First-principles data

| crystal | symmetry | method | remark | formation energy per atom [eV atom⁻¹] |
|---|---|---|---|---|
| RuPtAl | Cmcm | DFT (LDA) | doubtful: it includes the strain energy of another functional's geometry | -0.44 |
| CsAlS2 | C2/c | AM05 | - | -1.28 |